Compound & Symmetry & Theory & Bulk modulus [GPa] & measured \\
\hline
orthorhombic NbMoCo$_2$Si$_2$ & Pmn2$_1$ & DFT (r2SCAN) & 244 & - \\
HgGaO2 & P-1 & DFT (r2SCAN) & 85 & - \\
rock-salt cadmium sulfide & - & r²SCAN+rVV10 & 86 & CdS (P63mc): bulk modulus 62 GPa \\
triclinic SrAl$_4$SnO$_2$(BO$_3$)$_4$ & P-1 & DFT (r2SCAN) & 43 & - \\
orthorhombic CsCuThSe$_2$S & Cmcm & DFT (r2SCAN) & 32 & - \\
trigonal thorium ditelluride & P-3m1 & r²SCAN+rVV10 & 22 & - \\
ScSnF5·H2O & Cm & r²SCAN+rVV10 & 30 & - \\
cubic double perovskite Sr$_2$AlSbO$_6$ & - & r²SCAN+rVV10 & 182 & - \\
monoclinic La$_2$PdGa & P2$_1$/m & DFT (r2SCAN) & 59 & - \\
orthorhombic YbMgSi & Pnma & DFT (r2SCAN) & 58 & - \\
tetragonal Tm$_2$RuAl & P4/mmm & DFT (r2SCAN) & 94 & - \\
monoclinic CsLiNi$_{12}$Sb$_2$O$_{18}$ & Cm & r²SCAN+U & 92 & - \\
rhombohedral LiZn$_7$Ni$_7$AlO$_{16}$ & R3m & r²SCAN+U & 194 & - \\
monoclinic HfSiPO$_2$N$_3$ & P2$_1$/c & DFT (r2SCAN) & 179 & - \\
Hf3TaSi4As4 & P4mm & DFT (r2SCAN) & 141 & - \\
TlYO2 & R-3m & DFT (r2SCAN) & 95 & - \\
O3-NaScO$_2$ & - & DFT (r2SCAN) & 115 & - \\
orthorhombic Ho$_2$AlGe$_2$ & Immm & DFT (r2SCAN) & 89 & - \\
tetragonal Ni$_3$Be$_2$ & P4/mmm & DFT-PBEsol & 206 & - \\
monoclinic Cu$_2$S$_3$ & C2 & r²SCAN+rVV10 & 83 & - \\
rhombohedral Tl$_3$Mo$_4$O$_{12}$ & R-3 & r²SCAN+U & 16 & - \\
Co4AlGe3 & R3 & DFT (r2SCAN) & 177 & - \\
Ni2AlSi & P63/mmc & DFT (r2SCAN) & 182 & - \\
monoclinic WAs$_2$O$_7$ & P2$_1$/c & DFT (r2SCAN) & 104 & - \\